According to GGA-PBEsol, a two-dimensional (2D) nanosheet of HPbOI has an electron affinity χ of 3.1 eV. According to HSE06 hybrid DFT, GaAlTe3(0 1 0) surface (Cc, no. 9) (12.6 Å thin film) has an electron affinity χ of 4.1 eV. According to HSE06 hybrid DFT, lead hexafluorozirconate(1 1 0) surface (Cmme, no. 67) (9.3 Å thin film) has an electron affinity χ of 2.8 eV. According to HSE06 hybrid DFT, ordered Mg0.5Cd0.5S(11-20) surface (R3m, no. 160) (4.1 Å thin film) has an electron affinity χ of 3.2 eV. At the HSE06 hybrid DFT level, the (11-20) surface of CsYSnCl6 (P312) (3.6 Å film) shows an electron affinity χ of 3.0 eV. At the GGA-PBEsol level, the (100) surface of YAgSSe (P21) (12.5 Å film) shows an electron affinity χ of 3.7 eV. At the r2SCAN+rVV10 level, Na2ZnPH(1 0 0) surface (P21/m, no. 11) (12.0 Å thin film) shows an electron affinity χ of 1.0 eV. According to HISS+SOC, Ga2AlAs3(0 1 0) surface (Cc, no. 9) (10.4 Å thin film) has an electron affinity χ of 3.6 eV. At the DFT-LDA level, a sheet of PdSe6I2 shows an electron affinity χ of 4.5 eV. At the r2SCAN meta-GGA level, LuSeO3Cl(0 1 0) surface (Pnma, no. 62) (6.8 Å thin film) shows an electron affinity χ of 2.6 eV. At the r2SCAN+D3(BJ)-ATM level, a sheet of ZrP2O6F2 (P-3m1) (2 layers) shows an electron affinity χ of 3.4 eV. At the GGA-PBEsol level, Cs4PtO4(0 1 0) surface (C2/m, no. 12) (6.6 Å thin film) shows an electron affinity χ of 1.6 eV. At the BLYP level, InGa4PSb4(11-20) surface (R3m, no. 160) (6.4 Å thin film) shows an electron affinity χ of 4.0 eV. According to DFT-LDA, ordered Rb0.8K0.2F(1 1 0) surface (I4/m, no. 87) (12.4 Å thin film) has an electron affinity χ of 1.1 eV. According to r2SCAN+rVV10, Cs2RbMnO4(1 0 0) surface (Imm2, no. 44) (6.3 Å thin film) has an electron affinity χ of 1.5 eV. At the r2SCAN meta-GGA level, Ti2Ru3Sb2(11-20) surface (R3m, no. 160) (4.4 Å thin film) shows an electron affinity χ of 4.0 eV.